[r2SCAN+rVV10] Ta2Se2S (space group R3m): barrier to sliding = 1.64 meV/Å²
[DFT-r2SCAN] hexagonal PtPb: net moment = 0.00 μB per atom
[DFT-HSE06] ScAl2BC3 (space group P63/mmc): calculated band gap = 1.69 eV
[the study of a defect (r2SCAN+rVV10, against HSE06's band edges)] CsCu2NbTe4 (space group Pma2), interstitial H: defect's formation energy in mid-gap, under the growth that favours it = 1.75 eV, formation energy of interstitial H⁺ at the valence-band top = 1.20 eV